{"compound": "Na2Ca3Si3O10", "space_group": "C2/c", "method": "DFT (r2SCAN)", "stiffness matrix element C11 [GPa]": 123, "stiffness matrix element C12 [GPa]": 53.8, "stiffness matrix element C13 [GPa]": 65.4, "stiffness matrix element C22 [GPa]": 148, "stiffness matrix element C23 [GPa]": 57.3, "stiffness matrix element C33 [GPa]": 143}
{"compound": "PbBa", "space_group": "Cmcm", "method": "DFT (r2SCAN)", "stiffness matrix element C44 [GPa]": 11.9, "stiffness matrix element C55 [GPa]": 28.9, "stiffness matrix element C66 [GPa]": 9.5}
{"compound": "Na5C3N6", "space_group": "Im-3m", "method": "DFT (r2SCAN)", "stiffness matrix element C11 [GPa]": 95.2, "stiffness matrix element C12 [GPa]": 26.3, "stiffness matrix element C44 [GPa]": 18.3}
{"compound": "ZnAu5Sb", "space_group": "P4/mmm", "method": "DFT (r2SCAN)", "stiffness matrix element C11 [GPa]": 132, "stiffness matrix element C12 [GPa]": 106, "stiffness matrix element C13 [GPa]": 105, "stiffness matrix element C33 [GPa]": 131, "stiffness matrix element C44 [GPa]": 24.5, "stiffness matrix element C66 [GPa]": 33.3}
{"compound": "Ca2GaGe2", "space_group": "P4/mbm", "method": "DFT (r2SCAN)", "stiffness matrix element C11 [GPa]": 75.0, "stiffness matrix element C12 [GPa]": 48.8, "stiffness matrix element C13 [GPa]": 24.2, "stiffness matrix element C33 [GPa]": 131, "stiffness matrix element C44 [GPa]": 47.2, "stiffness matrix element C66 [GPa]": 41.8}
{"compound": "FeNiNa2F7 weberite", "method": "r2SCAN+U", "stiffness matrix element C11 [GPa]": 125, "stiffness matrix element C12 [GPa]": 50.1, "stiffness matrix element C13 [GPa]": 32.9, "stiffness matrix element C22 [GPa]": 112, "stiffness matrix element C23 [GPa]": 45.7, "stiffness matrix element C33 [GPa]": 103}
{"compound": "Co2LaSi", "space_group": "Cmcm", "method": "DFT (r2SCAN)", "stiffness matrix element C11 [GPa]": 174, "stiffness matrix element C12 [GPa]": 85.0, "stiffness matrix element C13 [GPa]": 48.9, "stiffness matrix element C22 [GPa]": 143, "stiffness matrix element C23 [GPa]": 82.7, "stiffness matrix element C33 [GPa]": 184}
{"compound": "PtRhRuTi", "space_group": "Pmmm", "method": "DFT (r2SCAN)", "stiffness matrix element C11 [GPa]": 386, "stiffness matrix element C12 [GPa]": 220, "stiffness matrix element C13 [GPa]": 190, "stiffness matrix element C22 [GPa]": 396, "stiffness matrix element C23 [GPa]": 180, "stiffness matrix element C33 [GPa]": 420}
{"compound": "Ga3PtCa3Si2", "space_group": "P-62m", "method": "DFT (r2SCAN)", "stiffness matrix element C11 [GPa]": 125, "stiffness matrix element C12 [GPa]": 40.2, "stiffness matrix element C13 [GPa]": 49.9, "stiffness matrix element C33 [GPa]": 155, "stiffness matrix element C44 [GPa]": 68.0}
{"compound": "Cu2HfY", "space_group": "P4/mmm", "method": "DFT (r2SCAN)", "stiffness matrix element C11 [GPa]": 151, "stiffness matrix element C12 [GPa]": 82.1, "stiffness matrix element C13 [GPa]": 65.5, "stiffness matrix element C33 [GPa]": 178, "stiffness matrix element C44 [GPa]": 34.0, "stiffness matrix element C66 [GPa]": 54.1}
{"compound": "P-copper(I) tetrathiomolybdate", "method": "r2SCAN+rVV10", "stiffness matrix element C11 [GPa]": 123, "stiffness matrix element C12 [GPa]": 14.0, "stiffness matrix element C13 [GPa]": 8.7, "stiffness matrix element C33 [GPa]": 28.3, "stiffness matrix element C44 [GPa]": 9.5, "stiffness matrix element C66 [GPa]": 21.2}
{"compound": "C4H2CoN2O5S", "space_group": "P21", "method": "r2SCAN+rVV10", "stiffness matrix element C11 [GPa]": 42.9, "stiffness matrix element C12 [GPa]": 20.8, "stiffness matrix element C13 [GPa]": 27.5, "stiffness matrix element C22 [GPa]": 40.7, "stiffness matrix element C23 [GPa]": 27.7, "stiffness matrix element C33 [GPa]": 137}